First-principles data

An O atom (bonded to 2 In and 1 Ga; 2.95 Å from the defect) at interstitial H (charge -1; as a hydroxyl; nearest metals Ga at 2.4 Å, Zn at 2.7 Å, In at 2.7 Å, In at 2.9 Å and Ga at 2.9 Å) in InGaZnO4 (amorphous, low density, 4.75 g/cm³) was studied in r²SCAN (remark: not checked against measurements; a learned potential made the glass; it may ionize in a larger cell; metals trap two of the electrons, and in HSE06 such forms are almost never as stable as charge +1; without the cell's charged background, about 0.2 eV higher per unit of positive charge; with the core hole its sign may differ), where its initial-state O 1s core-level shift (CLS) from the mean O binding energy in the defect-free film equals -0.27 eV and its change in the atom's initial-state O 1s binding energy on introducing the defect equals -0.36 eV. An O atom (neighbours Ga at 1.92 Å (which has 4 O), In at 2.15 Å (6 O), In at 2.36 Å (6 O), In at 2.39 Å (6 O); 2.35 Å from the defect) at interstitial H (charge -1; as H on metal; nearest metals Ga at 1.5 Å, Ga at 2.5 Å, In at 2.6 Å, In at 3.0 Å and In at 3.1 Å) in amorphous In-Ga-Zn oxide (In:Ga:Zn = 2:2:1) was studied in r²SCAN (remark: not checked against measurements; a learned potential made the glass; usually not the lowest form at this charge; includes a lasting rearrangement of the glass; without the cell's charged background, about 0.2 eV higher per unit of positive charge; with the core hole its sign may differ), where its initial-state O 1s core-level shift (CLS) from the mean O binding energy in the defect-free film equals 0.03 eV and its change in the atom's initial-state O 1s binding energy on introducing the defect equals -0.61 eV. An O atom (bonded to 2 In and 1 Ga; 2.75 Å from the defect) at interstitial H (charge -1; as a hydroxyl; nearest metals In at 2.5 Å, Zn at 2.7 Å, In at 2.7 Å, In at 2.8 Å and Zn at 3.1 Å) in amorphous In-Ga-Zn oxide (In:Ga:Zn = 3:1:1) was studied in r²SCAN (remark: not checked against measurements; a learned potential made the glass; it may ionize in a larger cell; metals trap two of the electrons, and in HSE06 such forms are almost never as stable as charge +1; without the cell's charged background, about 0.2 eV higher per unit of positive charge; with the core hole its sign may differ), where its initial-state O 1s core-level shift (CLS) from the mean O binding energy in the defect-free film equals -0.02 eV and its change in the atom's initial-state O 1s binding energy on introducing the defect equals 0.01 eV. Within r²SCAN, an O atom (bonded to 2 In and 2 Zn; 3.18 Å from the defect) at an O vacancy (charge 0; the missing O was bonded to 1 In and 3 Zn; nearest metals Zn at 1.7 Å, Zn at 1.8 Å, In at 2.0 Å, Zn at 2.4 Å and In at 3.3 Å) in indium zinc oxide (amorphous, 1 In per 3 Zn) (remark: not checked against measurements; a learned potential made the glass; with the core hole its sign may differ) is found to have an initial-state O 1s core-level shift (CLS) from the mean O binding energy in the defect-free film of -0.07 eV and a change in the atom's initial-state O 1s binding energy on introducing the defect of 0.05 eV. Within r²SCAN, an O atom (bonded to 2 In and 1 Ga; 3.10 Å from the defect) at interstitial H (charge +1; as a hydroxyl; nearest metals In at 2.6 Å, Zn at 2.6 Å, In at 2.7 Å, In at 2.8 Å and Ga at 3.2 Å) in amorphous InGaZnO_x (In/Ga/Zn molar ratio 4/1/1) (remark: not checked against measurements; a learned potential made the glass; without the cell's charged background, about 0.2 eV higher per unit of positive charge; with the core hole its sign may differ) is found to have an initial-state O 1s core-level shift (CLS) from the mean O binding energy in the defect-free film of -0.11 eV and a change in the atom's initial-state O 1s binding energy on introducing the defect of 0.04 eV. An O atom (bonded to 2 Ga and 1 Zn; 3.16 Å from the defect) at an O vacancy (charge +2; the missing O was bonded to 1 In, 1 Ga and 1 Zn; nearest metals Ga at 2.3 Å, Zn at 2.4 Å, In at 2.5 Å, Ga at 2.7 Å and Zn at 3.2 Å) in amorphous In-Ga-Zn oxide (In:Ga:Zn = 1:3:6) was studied in r²SCAN (remark: not checked against measurements; a learned potential made the glass; without the cell's charged background, about 0.2 eV higher per unit of positive charge; with the core hole its sign may differ), where its initial-state O 1s core-level shift (CLS) from the mean O binding energy in the defect-free film equals 0.05 eV and its change in the atom's initial-state O 1s binding energy on introducing the defect equals -0.02 eV. An O atom (bonded to 2 In and 2 Zn; 3.66 Å from the defect) at an O vacancy holding one H (charge +1; as H on metal; the missing O was bonded to 1 In and 3 Zn; nearest metals Zn at 1.6 Å, Zn at 2.3 Å, In at 2.3 Å, Zn at 2.9 Å and Zn at 3.6 Å) in indium zinc oxide (amorphous, 1 In per 2 Zn) was studied in r²SCAN (remark: not checked against measurements; a learned potential made the glass; includes a lasting rearrangement of the glass; without the cell's charged background, about 0.2 eV higher per unit of positive charge; with the core hole its sign may differ), where its initial-state O 1s core-level shift (CLS) from the mean O binding energy in the defect-free film equals -0.44 eV and its change in the atom's initial-state O 1s binding energy on introducing the defect equals -0.16 eV. Within r²SCAN, an O atom (bonded to 2 Ga and 1 Zn; 3.57 Å from the defect) at interstitial H (charge +1; as a hydroxyl; nearest metals Zn at 2.3 Å, Zn at 2.5 Å, Ga at 2.5 Å, In at 2.9 Å and Ga at 3.0 Å) in amorphous InGaZnO_x (In/Ga/Zn molar ratio 1/1/2) (remark: not checked against measurements; a learned potential made the glass; without the cell's charged background, about 0.2 eV higher per unit of positive charge; with the core hole its sign may differ) is found to have an initial-state O 1s core-level shift (CLS) from the mean O binding energy in the defect-free film of -0.05 eV and a change in the atom's initial-state O 1s binding energy on introducing the defect of 0.02 eV. Within r²SCAN, an O atom (bonded to 2 In and 1 Zn; to 3 In and 1 Zn without the defect; 3.42 Å from the defect) at interstitial H (charge -1; as a hydroxyl; nearest metals Ga at 2.5 Å, In at 2.8 Å, Zn at 2.8 Å, Zn at 3.2 Å and Ga at 3.3 Å) in amorphous InGaZnO_x (In/Ga/Zn molar ratio 3/1/2) (remark: not checked against measurements; a learned potential made the glass; it may ionize in a larger cell; metals trap two of the electrons, and in HSE06 such forms are almost never as stable as charge +1; without the cell's charged background, about 0.2 eV higher per unit of positive charge; with the core hole its sign may differ) is found to have an initial-state O 1s core-level shift (CLS) from the mean O binding energy in the defect-free film of -0.88 eV and a change in the atom's initial-state O 1s binding energy on introducing the defect of -0.18 eV. Within r²SCAN, an O atom (bonded to 2 Ga and 1 Zn; 3.52 Å from the defect) at an O vacancy (charge 0; the missing O was bonded to 2 Ga and 1 Zn; nearest metals Ga at 1.4 Å, Zn at 1.8 Å, Ga at 2.1 Å, Ga at 3.3 Å and Zn at 3.3 Å) in gallium zinc oxide (amorphous, 1 Ga per 1 Zn) (remark: not checked against measurements; a learned potential made the glass; with the core hole its sign may differ) is found to have an initial-state O 1s core-level shift (CLS) from the mean O binding energy in the defect-free film of -0.73 eV and a change in the atom's initial-state O 1s binding energy on introducing the defect of -0.46 eV. An O atom (bonded to 2 In and 1 Ga; 3.54 Å from the defect) at an O vacancy holding two H (charge +2; as one H on metal and a hydroxyl; the missing O was bonded to 2 In and 1 Ga; nearest metals Ga at 1.9 Å, In at 2.3 Å, In at 2.3 Å, Ga at 3.6 Å and In at 3.7 Å) in indium gallium oxide (amorphous, 1 In per 1 Ga) was studied in r²SCAN (remark: not checked against measurements; a learned potential made the glass; without the cell's charged background, about 0.2 eV higher per unit of positive charge; with the core hole its sign may differ), where its initial-state O 1s core-level shift (CLS) from the mean O binding energy in the defect-free film equals 0.19 eV and its change in the atom's initial-state O 1s binding energy on introducing the defect equals 0.34 eV. Within r²SCAN, an O atom (bonded to 1 In and 3 Zn; 3.99 Å from the defect) at interstitial H (charge -1; as a hydroxyl; nearest metals In at 2.6 Å, Zn at 2.7 Å, In at 2.7 Å, In at 2.7 Å and Zn at 2.8 Å) in indium zinc oxide (amorphous, 2 In per 1 Zn) (remark: not checked against measurements; a learned potential made the glass; it may ionize in a larger cell; metals trap two of the electrons, and in HSE06 such forms are almost never as stable as charge +1; without the cell's charged background, about 0.2 eV higher per unit of positive charge; with the core hole its sign may differ) is found to have an initial-state O 1s core-level shift (CLS) from the mean O binding energy in the defect-free film of -0.27 eV and a change in the atom's initial-state O 1s binding energy on introducing the defect of -0.03 eV.